DFT results

1. Ge3Si3N8 (Pm, No. 6): PBEsol unit-cell edge length a 7.822 Å, cell length b 2.996 Å, c-axis length 7.847 Å, angle β between the conventional lattice vectors a and c 119.9 deg